Sn4Bi2Se7 in C2/m, Sb substituting for Sn (site 2 of 2), 12.5% Sb
functional: PBE
cell length a: 13.62 angstrom
b-axis length: 6.048 angstrom
c: 9.546 angstrom
⟨d⟩ from the doped site to its 6 NNs: 2.992 angstrom
ΔV_atom/V_atom: 0.825 %

ordered Al₀.₇₅In₀.₂₅As₀.₂₅Sb₀.₇₅ in #6
functional: PBEsol
average volume per atom: 28.8 Å³/atom